## CH₂C(O)CHCO* → CHC(O)CHCO* + H* on Rh(100)
harmonic transition-state theory on optB88-vdW//rev-vdW-DF2 results
remark: the same calculation in rev-vdW-DF2 missed its lab check on barriers
log10 of the forward rate constant in s⁻¹ at 200 °C: 3.6
log10 of the forward rate constant in s⁻¹ at 300 °C: 5.3
log10 of the forward rate constant in s⁻¹ at 400 °C: 6.5
lg(k_rev/s⁻¹) at 300 °C, site-normalised, unit coverages: 7.5

## the reaction CH2CCH* → CHCCH* + H* on Ir(100)
harmonic transition-state theory on RPBE//rev-vdW-DF2 results
log10 of the forward rate constant in s⁻¹ at 200 °C: 1.0
log10 of the forward rate constant in s⁻¹ at 300 °C: 3.1
log10 of the forward rate constant in s⁻¹ at 400 °C: 4.7
lg(k_rev/s⁻¹) at 300 °C, site-normalised, unit coverages: 5.1

## N₂H₄* → NH₂NH* + H* on Mo(321) precovered with 2.7 CH₂CHCH₂/nm², in-plane cell area 1.11 nm²
harmonic transition-state theory on r²SCAN+rVV10//rev-vdW-DF2 results
remark: the same calculation in rev-vdW-DF2 missed its lab check on clean surfaces' barriers; the layer rearranges into a higher form than its reference, and a lower one may exist
log10 of the forward rate constant in s⁻¹ at 200 °C: 9.6
log10 of the forward rate constant in s⁻¹ at 300 °C: 10.1
log10 of the forward rate constant in s⁻¹ at 400 °C: 10.5

## reaction Cu(Me-amd)* + H* → Cu* + HMe-amd* on Al/Cu-terminated θ-CuAl2(101), HMe-amd: N,N'-dimethylacetamidine, Me-amd: N,N'-dimethylacetamidinate
harmonic transition-state theory on RPBE//rev-vdW-DF2 results
log10 of the forward rate constant in site⁻¹ s⁻¹ at 200 °C and unit coverages: -0.2
log10 of the forward rate constant in site⁻¹ s⁻¹ at 300 °C and unit coverages: 2.1
log10 of the forward rate constant in site⁻¹ s⁻¹ at 400 °C and unit coverages: 3.8
lg(k_rev/s⁻¹) at 300 °C, site-normalised, unit coverages: 5.2

## Si₃H₈* → SiH₃SiHSiH₃* + H* over RuSi(110) in the CsCl structure type, Ru/Si-terminated, carrying 3.1 PF₃/nm², in-plane cell area 0.97 nm²
harmonic transition-state theory on rev-vdW-DF2 results
remark: this method missed its lab check on clean surfaces' barriers; an adsorbate has partly split; it may split as it lands
log10 of the forward rate constant in s⁻¹ at 200 °C: 7.0
log10 of the forward rate constant in s⁻¹ at 300 °C: 8.0
log10 of the forward rate constant in s⁻¹ at 400 °C: 8.7

## the reaction CH3CCH2* → CH2CCH2* + H* on Al-terminated NiAl(100)
harmonic transition-state theory on optB88-vdW//rev-vdW-DF2 results
remark: the same calculation in rev-vdW-DF2 missed its lab check on barriers
log10 of the forward rate constant in s⁻¹ at 200 °C: 3.3
log10 of the forward rate constant in s⁻¹ at 300 °C: 4.9
log10 of the forward rate constant in s⁻¹ at 400 °C: 6.1
lg(k_rev/s⁻¹) at 300 °C, site-normalised, unit coverages: 0.4

## CH₃OH* → CH₃O* + H* on Ru(0001) precovered with 11.8 F/nm², in-plane cell area 1.02 nm²
harmonic transition-state theory on RPBE//rev-vdW-DF2 results
remark: the barrier may be too high, as the path starts above the reactants' lowest state
log10 of the forward rate constant in s⁻¹ at 200 °C: -6.3
log10 of the forward rate constant in s⁻¹ at 300 °C: -2.8
log10 of the forward rate constant in s⁻¹ at 400 °C: -0.3
lg(k_rev/s⁻¹) at 300 °C, site-normalised, unit coverages: 7.1
log10 of the reactive sticking coefficient at 300 °C, neglecting site blocking by the layer: -15.7

## the reaction Si2Cl6* → SiCl2SiCl3* + Cl* on Si-terminated tetragonal MoSi2(112) precovered with 4.8 Br per nm², 1.24 nm² cell
harmonic transition-state theory on optB88-vdW//rev-vdW-DF2 results
remark: the same calculation in rev-vdW-DF2 missed its lab check on clean surfaces' barriers; the surface itself rearranges; the layer rearranges into a higher form than its reference, and a lower one may exist; the saddle is mainly another motion than the bond's breaking; may be too fast, as any rise to the separated fragments isn't counted
log10 of the forward rate constant in s⁻¹ at 200 °C: -5.1
log10 of the forward rate constant in s⁻¹ at 300 °C: -2.2
log10 of the forward rate constant in s⁻¹ at 400 °C: -0.2
log10 of the reactive sticking coefficient at 300 °C, neglecting site blocking by the layer: -14.7

## CH₂CH* → CH₂C* + H* over the clean Al-terminated D023-ZrAl₃(110) surface
harmonic transition-state theory on r²SCAN+rVV10//rev-vdW-DF2 results
remark: the same calculation in rev-vdW-DF2 missed its lab check on barriers
log10 of the forward rate constant in s⁻¹ at 200 °C: 4.8
log10 of the forward rate constant in s⁻¹ at 300 °C: 6.2
log10 of the forward rate constant in s⁻¹ at 400 °C: 7.2
lg(k_rev/s⁻¹) at 300 °C, site-normalised, unit coverages: 6.7

## reaction Si2H6* → 2 SiH3* on Si-terminated CoSi2(111) precovered with 0.7 iPr-dad per nm², 1.49 nm² cell, iPr-dad: 1,4-diisopropyl-1,4-diazabutadiene
harmonic transition-state theory on rev-vdW-DF2 results
remark: this method missed its lab check on clean surfaces' barriers
log10 of the forward rate constant in s⁻¹ at 200 °C: 3.4
log10 of the forward rate constant in s⁻¹ at 300 °C: 4.8
log10 of the forward rate constant in s⁻¹ at 400 °C: 5.8
lg(k_rev/s⁻¹) at 300 °C, site-normalised, unit coverages: -7.7
log10 of the reactive sticking coefficient at 300 °C, neglecting site blocking by the layer: -6.5

## the reaction HCl* + O* → OH* + Cl* on Al/Ru-terminated RuAl(110)
harmonic transition-state theory on rev-vdW-DF2 results
remark: this method missed its lab check on barriers
log10 of the forward rate constant in site⁻¹ s⁻¹ at 200 °C and unit coverages: 12.7
log10 of the forward rate constant in site⁻¹ s⁻¹ at 300 °C and unit coverages: 12.7
log10 of the forward rate constant in site⁻¹ s⁻¹ at 400 °C and unit coverages: 12.6
lg(k_rev/s⁻¹) at 300 °C, site-normalised, unit coverages: 4.8

## SiCl₃N(C(CH₃)(NCH(CH₃)₂))(CH(CH₃)₂)* → iPr-amd* + SiCl₃* on Ni/Si-terminated NiSi(010) (axes b < a < c), iPr-amd: N,N'-diisopropylacetamidinate
harmonic transition-state theory on optB88-vdW//rev-vdW-DF2 results
remark: the same calculation in rev-vdW-DF2 missed its lab check on barriers; a lower, chelated state may have been missed; the path may rise further; only an estimate, as no saddle converged
log10 of the forward rate constant in s⁻¹ at 200 °C: 1.7
log10 of the forward rate constant in s⁻¹ at 300 °C: 3.5
log10 of the forward rate constant in s⁻¹ at 400 °C: 4.8